DFT results

rev-vdW-DF2 run on 3-atom Pd cluster on CH3-terminated Si(111), with one CH3 per top-layer Si atom, lowest total energy among the structures sampled, no cluster-surface reaction (remark: the same calculation in r2SCAN+rVV10 missed its lab check; may include a change of the surface itself; an atom lies within the surface; includes the cost of raising sunken adatoms to the surface; a much lower form may have been missed; rests on an intact structure that is metastable against reacting with the surface) finished: binding energy of one atom to the rest of the adsorbed cluster, relative to an isolated adatom (positive if bound) = -1.07 eV